Simulation summary

* CuInS2 (Aem2): r²SCAN energy per atom referenced to the I$\bar{4}$2d atomic arrangement 34.57 meV per atom
* Cl6 Hf1 K1 Rb1 (#82): r²SCAN elastic tensor component C$_{33}$ 17.87 GPa, elastic tensor component C$_{44}$ 4.65 GPa, isotropic Poisson ratio (VRH) 0.321, polycrystalline P-wave velocity 2.452 km/s
* YRu3AlSn (P-6m2): r²SCAN DOS near E$_F$ (about ±0.4 eV) 1.047 states/eV per atom
* In3 Ni4 Ti1 (#139): PBEsol calculated band gap 0.00 eV